orthorhombic BiAlGe6O16 in Pmmn, orthorhombic was studied in r2SCAN, where its formation energy per atom equals -1.8 eV/atom.
Within r2SCAN+rVV10 with HSE06 band edges, a film of I-42m Zr3GeO8(001) on Fm-3m NdN(100) (remark: 4f levels left out) is found to have a valence band discontinuity ΔE_v (positive if higher in Zr3GeO8) of -2.86 eV and a conduction band discontinuity ΔE_c (positive if higher in Zr3GeO8) of 2.36 eV.
Fm-3m RbI(100) deposited on R-3m RbTmO2(10-14), coincidence cell 2 was studied in r2SCAN+rVV10, where its ideal work of separation (W_sep) equals 0.257 J/m², its shortest distance across the interface equals 2.90 Å and its interface dipole equals 0.495 eV.
Within r2SCAN+rVV10, Fm-3m Pt(100) on I4/mmm Sr2TiO4(001) (remark: this method failed a lab check: work of separation) is found to have an ideal work of separation (W_sep) of 1.46 J/m².
InAs/AlAs1−xSbx (x = 0.625), (001) orientation, at the in-plane lattice constant of AlSb was studied in HSE06 with spin–orbit coupling, where its conduction band discontinuity ΔE_c (positive if higher in AlAs0.375Sb0.625) equals 1.13 eV, its valence band discontinuity ΔE_v (positive if higher in InAs) equals -0.0598 eV, its theoretical energy gap of InAs equals 0.175 eV and its theoretical energy gap of AlAs0.375Sb0.625 equals 1.25 eV.
F-43m AlP(110) deposited on I-43d Bi4Ge3O12(110) was studied in r2SCAN+rVV10, where its ideal work of separation (W_sep) equals 1.47 J/m², its shortest distance across the interface equals 1.77 Å and its interface dipole equals 0.358 eV.
I-42d CuAlS2(101) deposited on P4_2/mnm TiO2(110) was studied in r2SCAN+rVV10, where its ideal work of separation (W_sep) equals 0.455 J/m², its shortest distance across the interface equals 1.82 Å and its interface dipole equals 0.682 eV.
a film of Fd-3m Gd2Ti2O7(110) on Cmc2_1 BaZnF4(010) was studied in r2SCAN+rVV10 with HSE06 band edges (remark: 4f levels left out), where its valence band discontinuity ΔE_v (positive if higher in Gd2Ti2O7) equals 1.14 eV and its conduction band discontinuity ΔE_c (positive if higher in Gd2Ti2O7) equals -1.54 eV.
In0.5625Al0.125Ga0.3125As/InxAl1−xP (x = 0.625), (001) orientation, at the in-plane lattice constant of InP was studied in HSE06 with spin–orbit coupling, where its conduction band discontinuity ΔE_c (positive if higher in In0.625Al0.375P) equals 0.731 eV, its valence band discontinuity ΔE_v (positive if higher in In0.5625Al0.125Ga0.3125As) equals 0.435 eV, its theoretical energy gap of In0.5625Al0.125Ga0.3125As equals 0.771 eV and its theoretical energy gap of In0.625Al0.375P equals 1.94 eV.
Within r2SCAN+rVV10, R-3c Al2O3(01-12) on Fm-3m Na2Te(110) is found to have an ideal work of separation (W_sep) of 0.558 J/m², a shortest distance across the interface of 2.33 Å and an interface dipole of 0.148 eV.
Fm-3m KBr(100) deposited on I23 Bi12GeO20(100) was studied in r2SCAN+rVV10, where its ideal work of separation (W_sep) equals 0.434 J/m², its shortest distance across the interface equals 2.57 Å and its interface dipole equals -0.0961 eV.
Pm-3m LaPb3(110)/Fd-3m Ge(110), coincidence cell 2 was studied in r2SCAN+rVV10 with HSE06 band edges (remark: this method failed a lab check: a barrier's change between two metals on one substrate), where its Schottky barrier height for electrons equals 0.734 eV and its Schottky barrier height for holes equals -0.0633 eV.
P-3m1 PtSe2(0001) on Fm-3m Li2Se(111) was studied in r2SCAN+rVV10 (remark: this method failed a lab check: work of separation), where its ideal work of separation (W_sep) equals 0.305 J/m².
P6/mmm YSi2(10-10) deposited on P2_1/c ZrO2(111) was studied in r2SCAN+rVV10 (remark: this method failed a lab check: work of separation), where its ideal work of separation (W_sep) equals 0.906 J/m².
Within r2SCAN+rVV10 with HSE06 band edges, Fm-3m KF(100) on Pa-3 FeS2(100) is found to have a valence band discontinuity ΔE_v (positive if higher in KF) of -1.65 eV and a conduction band discontinuity ΔE_c (positive if higher in KF) of 4.51 eV.
Fm-3m NaCl(100) on Pa-3 SrN2O6(100) was studied in r2SCAN+rVV10, where its ideal work of separation (W_sep) equals 0.184 J/m², its shortest distance across the interface equals 2.57 Å and its interface dipole equals 0.210 eV.